Formula & System & Functional & Remark & Result \\
\hline
amorphous HfO2 with 6.7 F per nm² & reaction F* + MoO2Cl2 → MoO2FCl2* (bound by one of its O in the place of that F), 1.19 nm² cell & optB88-vdW//r2SCAN+rVV10 & r2SCAN+rVV10 missed its lab check on barriers; a lower path may exist; one patch of a glass that a learned potential made; the slab has a lower form & apparent barrier (transition state vs. separated reactants) -0.19 eV \\
bare (111) face of copper & reaction Ru(chd)(CO)3 → Ru(chd)(CO)2* + CO* (Ru(chd)(CO)3 = tricarbonyl(1,3-cyclohexadiene)ruthenium) at a full inhibitor layer of 3-hexyne (bound by hexyne → C6H9* + ½ H2; 2.7 per nm²), less one molecule per cell,, 1.48 nm² cell & r2SCAN+rVV10 & not checked against measurements; the inhibitors move aside, over an unknown barrier & apparent barrier (transition state vs. separated reactants) -0.59 eV; activation energy E$_{a}$ referenced to the adsorbed state 0.27 eV; inhibitor-induced shift in transition-state energy (inhibited minus uninhibited surface, each at its best site) 0.46 eV; reaction energy from the separated reactants to the adsorbed products -1.27 eV \\
bare (110) face of tungsten & reaction MoCp2H2 → MoH(C5H5)2* + H* (MoCp2H2 = bis(cyclopentadienyl)dihydridomolybdenum) at a full inhibitor layer of butanethiol (bound by BuSH → C4H9S* + ½ H2; 6.1 per nm²), 1.48 nm² cell & rev-vdW-DF2//r2SCAN+rVV10 & not checked against measurements; from a constrained structure, not a true saddle; other bonds change too; the inhibitors move aside, over an unknown barrier & apparent barrier (transition state vs. separated reactants) 7.15 eV; activation energy E$_{a}$ referenced to the adsorbed state 7.46 eV; inhibitor-induced shift in transition-state energy (inhibited minus uninhibited surface, each at its best site) 11.62 eV \\
amorphous SiO$_{2}$ with a methylated surface, used as a model of SiOCH, having 2.8 Si-CH$_{3}$ and 1.4 OH per square nanometer & reaction O-[C3H9Si]* + AlHMe2 → O-AlHMe* + [C3H9Si]Me (AlHMe2 = hydridodimethylaluminium) at a full inhibitor layer of (dimethylamino)trimethylsilane (bound by SiMe3(NMe2) + H* → SiC3H9* + C2H7N; 0.7 per nm²), 1.45 nm² cell & HSE06-D3(BJ)//r2SCAN+rVV10 & not checked against measurements; one patch of a glass that a learned potential made; the slab may have a lower form & apparent barrier (transition state vs. separated reactants) 0.52 eV; activation energy E$_{a}$ referenced to the adsorbed state 1.41 eV; reaction energy from the separated reactants to the adsorbed products -0.79 eV; energy of the separated products relative to the separated reactants -0.32 eV \\
pristine TiN(100) & reaction MoO2Cl2 → MoO2Cl* + Cl* at a full inhibitor layer of hexafluoroacetylacetone (enol) (bound by Hhfac → C5HO2F6* + ½ H2; 2.8 per nm²), 1.78 nm² cell & optB88-vdW//r2SCAN+rVV10 & not checked against measurements; its electronic state is in doubt; the top may be a constrained point on the way into the layer & apparent barrier (transition state vs. separated reactants) 0.81 eV; inhibitor-induced shift in transition-state energy (inhibited minus uninhibited surface, each at its best site) 4.29 eV \\
bare (0001) face of ruthenium & reaction Al(iBu)3 → Al(iBu)2* + iBu* (Al(iBu)3 = triisobutylaluminium) at a full inhibitor layer of butanethiol (bound by BuSH → C4H9S* + ½ H2; 5.7 per nm²), less one molecule per cell,, 1.57 nm² cell & optB88-vdW//r2SCAN+rVV10 & not checked against measurements; from a constrained structure, not a true saddle & apparent barrier (transition state vs. separated reactants) 3.37 eV; activation energy E$_{a}$ referenced to the adsorbed state 4.53 eV \\